Calculated properties

Within HISS, Cr_B in cubic boron nitride (M_tot = 3 μ_B at q = 0, M_tot = 4 μ_B at q = -1) (remark: such values missed their lab check) is found to have a vertical photoluminescence energy for electron capture at charge 0 of 1.41 eV, a vertical absorption energy for exciting an electron from the defect at charge -1 to the conduction band of 2.63 eV, a vertical luminescence energy for valence-band hole capture, initial defect charge -1 of 4.02 eV and a vertical absorption energy for exciting a valence band electron to the defect at charge 0 of 5.25 eV. C_N in sinoite (disilicon dinitride oxide) (M_tot = 1 μ_B at q = 0, M_tot = 0 μ_B at q = -1) was studied in r2SCAN (remark: such energies were too low in their lab check), where its vertical photoluminescence energy for electron capture at charge 0 equals 2.62 eV, its vertical absorption energy for exciting an electron from the defect at charge -1 to the conduction band equals 4.48 eV, its vertical luminescence energy for valence-band hole capture, initial defect charge -1 equals 1.15 eV and its vertical absorption energy for exciting a valence band electron to the defect at charge 0 equals 3.01 eV. Within r2SCAN, Cl on C's site in C (space group Fd-3m) (net spin 3 μB at charge 0 and 2 μB at charge -1) (remark: the spin is unsure; such energies were too low in their lab check) is found to have a vertical photoluminescence energy for electron capture at charge 0 of 0.53 eV, a vertical absorption energy for exciting an electron from the defect at charge -1 to the conduction band of 1.34 eV, a vertical luminescence energy for valence-band hole capture, initial defect charge -1 of 3.02 eV and a vertical absorption energy for exciting a valence band electron to the defect at charge 0 of 3.83 eV. Within HISS, the In_Hf–Nb_Hf complex in m-hafnia (M_tot = 0 μ_B at q = 0, M_tot = 1 μ_B at q = -1) (remark: the host also self-traps holes; such values missed their lab check) is found to have a vertical luminescence energy for valence-band hole capture, initial defect charge -1 of 3.39 eV and a vertical absorption energy for exciting a valence band electron to the defect at charge 0 of 5.41 eV.